{"formula": "Ta₃Pd₂", "sg": "I4/mmm", "case": "neutral vacancy on the palladium sublattice (V(Pd)), 25-atom cell, Pd-rich", "xc": "LDA", "remark": "doubtful: it includes the strain energy of another functional's geometry", "energy of formation [eV]": 2.85}
{"formula": "HfCrRuAl", "sg": "F-43m", "case": "neutral hafnium antisite on the ruthenium site (Hf(Ru)), 32-atom cell, from the pure elements", "xc": "r2SCAN", "remark": "doubtful", "energy of formation [eV]": 3.19}
{"formula": "cesium diiodobromide", "sg": "Pnma", "xc": "r2SCAN", "volume per atom [Å^3/atom]": 45.5}
{"formula": "NaIrS₂", "sg": "R-3m", "case": "neutral vacancy on the sodium sublattice (V(Na)), 28-atom cell", "xc": "HSE06", "calculated largest spacing between adjacent energy levels near the Fermi level [eV]": 2.118, "calculated energy of the lowest unoccupied state relative to the highest occupied state [eV]": 0.000}